Simulation summary

reaction Mo((CH3)3CN)2Cl2* → Mo((CH3)3CN)2Cl* + Cl* on Mo(110) precovered with 14.3 Al per nm², 1.75 nm² cell by optB88-vdW//rev-vdW-DF2 (remark: the same calculation in rev-vdW-DF2 missed its lab check on clean surfaces' barriers) => energy of the transition state relative to the gas-phase reactant -2.62 eV
Rh(CH2CHCH2)3* → Rh(CH2CHCH2)2* + CH2CHCH2* on Rh(111) with 1.9 CH2CHCH2/nm² preadsorbed, 1.57 nm² cell by optB88-vdW//rev-vdW-DF2 (remark: the same calculation in rev-vdW-DF2 missed its lab check on clean surfaces' barriers; the barrier may be far too high, as the path may not begin at the reactant's lowest pose; any barrier to entering the layer is left out; DFT didn't follow the whole path) => energy of the transition state relative to the gas-phase reactant -0.95 eV
dissociation of adsorbed CH3CH(CH3)OH into adsorbed CH3CH(CH3)O and H on the Ru(0001) surface precovered with 1.9 MeCp ligands per nm², 1.59 nm² cell by rev-vdW-DF2 (remark: this method missed its lab check on clean surfaces' barriers; any barrier to entering the layer is left out) => energy of the transition state relative to the gas-phase reactant -0.20 eV
reaction HF* → F* + H* on Ru/Si-terminated CsCl-type RuSi(110) precovered with 14.4 F per nm², 0.97 nm² cell by optB88-vdW//rev-vdW-DF2 (remark: the same calculation in rev-vdW-DF2 missed its lab check on clean surfaces' barriers; the layer has a lower arrangement that the search missed; the surface itself rearranges; counts from the reactant's rearranged layer; the search may have missed a lower arrangement of the layer; may include a further rebuilding of the surface; the layer is metastable) => energy of the transition state relative to the gas-phase reactant 1.25 eV
*H2O2 → *OOH + *H on CH2CHCH2*-precovered Ir(111), 2.9 CH2CHCH2* nm⁻², 1.03 nm² cell by rev-vdW-DF2 (remark: this method missed its lab check on clean surfaces' barriers; any barrier to entering the layer is left out) => energy of the transition state relative to the gas-phase reactant -0.15 eV
reaction SiH2I2* → SiHI2* + H* on Si-terminated tetragonal MoSi2(112) precovered with 9.7 CO per nm², 1.24 nm² cell by RPBE//rev-vdW-DF2 (remark: the layer has a lower arrangement that the search missed; the surface itself rearranges; counts from the reactant's rearranged layer; the top may be too high, as its layer is in a higher form than the reactant's; may include a further rebuilding of the surface) => energy of the transition state relative to the gas-phase reactant 4.88 eV
CoH(PF3)4* dissociation to Co(PF3)4* and H* on the Co/Si-terminated CoSi(100) surface at a preadsorbed N(CH3)2 coverage of 2.6 nm⁻², 1.56 nm² cell by r2SCAN+rVV10//rev-vdW-DF2 (remark: the same calculation in rev-vdW-DF2 missed its lab check on clean surfaces' barriers; the slab's lower magnetic state isn't used) => energy of the transition state relative to the gas-phase reactant -0.21 eV
Si2Cl6* → SiCl2SiCl3* + Cl* on I-precovered, Si-terminated Mo3Si(110) (5.2 I/nm²), 1.35 nm² cell by RPBE//rev-vdW-DF2 (remark: a lower path may have been missed; only an estimate, as no saddle converged) => energy of the transition state relative to the gas-phase reactant 2.18 eV
reaction Si3H8* → SiH3SiH2* + SiH3* on Si-terminated MnP-type RhSi(011) (axes b < a < c) precovered with 4.4 PF3 per nm², 1.58 nm² cell by r2SCAN+rVV10//rev-vdW-DF2 (remark: the same calculation in rev-vdW-DF2 missed its lab check on clean surfaces' barriers; only an estimate, as no saddle converged) => energy of the transition state relative to the gas-phase reactant 0.25 eV
ScCl3* dissociation to ScCl2* and Cl* on the Al/Sc-terminated Al3Sc(111) surface at a preadsorbed CH3 coverage of 8.6 nm⁻², 1.16 nm² cell by optB88-vdW//rev-vdW-DF2 (remark: the same calculation in rev-vdW-DF2 missed its lab check on clean surfaces' barriers; any barrier to entering the layer is left out; only an estimate, as no saddle converged) => energy of the transition state relative to the gas-phase reactant 0.08 eV